Calculated properties

We ran r2SCAN on rhombohedral GaAu6Sr2Si (R-3m, no. 166) and found that its mean Sr Bader volume is 20.6 Å3, its mean Au Bader volume is 27.1 Å3, its mean Ga Bader volume is 13.9 Å3 and its mean Si Bader volume is 10.3 Å3. When monoclinic Co2TeO3 (C2/c, no. 15) is calculated with r2SCAN+U, the mean Co Bader volume is 11.5 Å3, the mean Te Bader volume is 23.7 Å3 and the mean O Bader volume is 12.5 Å3. When monoclinic VMnI4 (P2/m, no. 10) is calculated with r2SCAN+U+rVV10, the mean Mn Bader volume is 13.5 Å3, the mean V Bader volume is 13.4 Å3 and the mean I Bader volume is 43.1 Å3. When CuSn2Sb3 (Cc) is calculated with r2SCAN+rVV10, the mean Cu Bader volume is 18.5 Å3, the mean Sn Bader volume is 30.8 Å3 and the mean Sb Bader volume is 35.8 Å3. When Ni3Cu (Imm2) is calculated with r2SCAN, the mean Ni Bader volume is 10.8 Å3 and the mean Cu Bader volume is 10.5 Å3. We ran r2SCAN on monoclinic RuPS (P2_1/c, no. 14) and found that its mean Ru Bader volume is 13.9 Å3, its mean P Bader volume is 15.1 Å3 and its mean S Bader volume is 16.1 Å3. When rhombohedral VNb6In2Cl18 (R-3, no. 148) is calculated with r2SCAN+U, the mean In Bader volume is 29.8 Å3, the mean Nb Bader volume is 13.8 Å3, the mean V Bader volume is 12.2 Å3 and the mean Cl Bader volume is 25.7 Å3. We ran r2SCAN on cubic Au4YCa3 (Im-3m, no. 229) and found that its mean Ca Bader volume is 13.5 Å3, its mean Y Bader volume is 16.2 Å3 and its mean Au Bader volume is 32.2 Å3. When monoclinic CrCuSrTe3 (P2_1/m, no. 11) is calculated with r2SCAN+rVV10, the mean Sr Bader volume is 19.9 Å3, the mean Cu Bader volume is 14.6 Å3, the mean Cr Bader volume is 12.4 Å3 and the mean Te Bader volume is 37.4 Å3. We ran r2SCAN on Ca5Si2N6 (C2/m) and found that its mean Ca Bader volume is 12.7 Å3, its mean Si Bader volume is 3.6 Å3 and its mean N Bader volume is 18.9 Å3. When Ba2Cu2AlF11 (P32) is calculated with r2SCAN+U, the mean Ba Bader volume is 23.5 Å3, the mean Cu Bader volume is 9.5 Å3, the mean Al Bader volume is 3.0 Å3 and the mean F Bader volume is 13.4 Å3. When TaWIr2 (P4/mmm) is calculated with r2SCAN, the mean Ta Bader volume is 12.0 Å3, the mean W Bader volume is 14.0 Å3 and the mean Ir Bader volume is 17.7 Å3. When monoclinic TiPdTe2 (P2_1/c, no. 14) is calculated with r2SCAN+rVV10, the mean Pd Bader volume is 19.0 Å3, the mean Ti Bader volume is 10.9 Å3 and the mean Te Bader volume is 34.8 Å3. We ran r2SCAN on tetragonal InZnSr4 (P4/mmm, no. 123) and found that its mean Sr Bader volume is 30.3 Å3, its mean Zn Bader volume is 56.5 Å3 and its mean In Bader volume is 57.4 Å3. We ran r2SCAN on Ni5ZnAl6 (Cmmm) and found that its mean Ni Bader volume is 18.2 Å3, its mean Zn Bader volume is 16.6 Å3 and its mean Al Bader volume is 6.4 Å3. We ran r2SCAN+rVV10 on triclinic C11H9Cl2N3O (P-1, no. 2) and found that its mean C Bader volume is 8.8 Å3, its mean H Bader volume is 5.7 Å3, its mean O Bader volume is 17.0 Å3, its mean N Bader volume is 14.1 Å3 and its mean Cl Bader volume is 27.6 Å3. We ran r2SCAN+rVV10 on orthorhombic C4H5N2SCl (Cmcm, no. 63) and found that its mean C Bader volume is 10.1 Å3, its mean H Bader volume is 4.7 Å3, its mean N Bader volume is 13.0 Å3, its mean S Bader volume is 38.3 Å3 and its mean Cl Bader volume is 34.0 Å3. We ran r2SCAN on hexagonal GaRuU (P-62m, no. 189) and found that its mean U Bader volume is 20.2 Å3, its mean Ru Bader volume is 19.8 Å3 and its mean Ga Bader volume is 15.0 Å3. When tetragonal Ag4MgLa5 (P4/mmm, no. 123) is calculated with r2SCAN, the mean La Bader volume is 26.5 Å3, the mean Mg Bader volume is 28.1 Å3 and the mean Ag Bader volume is 31.1 Å3. We ran r2SCAN+rVV10 on MgZnPo2 (I-42d) and found that its mean Mg Bader volume is 8.4 Å3, its mean Zn Bader volume is 18.8 Å3 and its mean Po Bader volume is 53.8 Å3. We ran r2SCAN+rVV10 on tetragonal Tl4TeCl2 (I-42d, no. 122) and found that its mean Tl Bader volume is 30.5 Å3, its mean Te Bader volume is 41.0 Å3 and its mean Cl Bader volume is 29.1 Å3. We ran r2SCAN on tetragonal LaSeS (I4/mmm, no. 139) and found that its mean La Bader volume is 20.3 Å3, its mean Se Bader volume is 24.6 Å3 and its mean S Bader volume is 27.7 Å3. When Ca5Pd2Pt (I4/mcm) is calculated with r2SCAN, the mean Ca Bader volume is 16.1 Å3, the mean Pd Bader volume is 35.2 Å3 and the mean Pt Bader volume is 52.0 Å3. We ran r2SCAN on hexagonal MnZr6Sb2 (P-62m, no. 189) and found that its mean Zr Bader volume is 18.4 Å3, its mean Mn Bader volume is 23.7 Å3 and its mean Sb Bader volume is 31.4 Å3.